Within DFT-LDA, a neutral C vacancy (site 1 of 8) in TiSiC2 [P3m1] (48-atom cell) (remark: doubtful: the moment doesn't fit the electron count, so bands are partly filled on this k-mesh) is found to have a net μ$_{spin}$ per cell of 1.027 μ_B and a maximum spin magnetic moment on a single atom of 0.156 μ_B.

Within r2SCAN+rVV10, Bi$_\text{Te}$ (site 3 of 3) in Ga$_{4}$SeTe$_{3}$ [No. 164] (1/18 substitution) (remark: doubtful: it includes the strain energy of another functional's geometry) is found to have an energy of substitution of 1.51 eV.

The (001) surface of GdN [Fm-3m] (19.7 Å film) was studied in GGA-PBEsol, where its avg. NN distance r$_{NN}$ equals 2.400 Å, its distance between the top and bottom atomic planes of the slab equals 17.13 Å and its shortest interatomic distance d$_{min}$ equals 2.334 Å.

NiCu2 [Immm] was studied in EAM (force field), where its mean atomic volume equals 11.7 Å³ per atom.